{"compound": "VMo4 (0001)", "space_group": "R-3m, no. 166", "system": "film thickness 4.5 Å", "method": "DFT-HSE06", "density of states within about 0.2 eV of the Fermi level [states/eV per atom]": 1.004}
{"compound": "Mo5Pt4 (110)", "space_group": "I4/mmm, no. 139", "system": "film thickness 11.8 Å", "method": "HISS", "density of states within about 0.2 eV of the Fermi level [states/eV per atom]": 0.686}
{"compound": "Ba2Mg2Ga (010)", "space_group": "C2/c, no. 15", "system": "film thickness 11.1 Å", "method": "DFT-HSE06", "density of states within about 0.2 eV of the Fermi level [states/eV per atom]": 0.616}
{"compound": "BaMnP", "space_group": "P4/nmm, no. 129", "method": "HSE03", "density of states within about 0.2 eV of the Fermi level [states/eV per atom]": 0.475, "spin polarisation near the Fermi level [%]": -29.11, "largest spin moment on one atom [μB]": 2.444}
{"compound": "Zr2TiVN4 (11-20)", "space_group": "R3m, no. 160", "system": "film thickness 6.2 Å", "method": "HSE03", "density of states within about 0.2 eV of the Fermi level [states/eV per atom]": 0.386}
{"compound": "CaIn2Ir4Sn4", "system": "(001) film, about 14 Å thick (on the ordered crystal's own axes), with Ge for the outermost Sn", "method": "DFT-r2SCAN", "density of states within about 0.2 eV of the Fermi level [states/eV per atom]": 0.423}
{"compound": "Sc3Zn2Ga", "space_group": "P4/mmm, no. 123", "method": "HSEsol", "density of states within about 0.2 eV of the Fermi level [states/eV per atom]": 0.515}
{"compound": "Pd3Au3Cu2 (100)", "space_group": "Immm, no. 71", "system": "film thickness 9.8 Å", "method": "vdW-DF3-opt2", "density of states within about 0.2 eV of the Fermi level [states/eV per atom]": 0.507}
{"compound": "Ti2WRu", "space_group": "P4/mmm", "system": "(110) surface, 4.3 Å film", "method": "MS0", "density of states within about 0.2 eV of the Fermi level [states/eV per atom]": 1.180}
{"compound": "MgHfBi", "system": "(100) film, approximately 11 Å in thickness, {110}-oriented with respect to the parent tetragonal axes", "method": "BLYP", "density of states within about 0.2 eV of the Fermi level [states/eV per atom]": 0.466}
{"compound": "TiNiAg", "space_group": "I4mm", "system": "(110) surface, 8.9 Å film", "method": "DFT-HSE06", "density of states within about 0.2 eV of the Fermi level [states/eV per atom]": 0.373}
{"compound": "Ba8Pt3Pd2 (110)", "space_group": "C2/m, no. 12", "system": "film thickness 7.6 Å", "method": "DFT-r2SCAN", "density of states within about 0.2 eV of the Fermi level [states/eV per atom]": 0.617}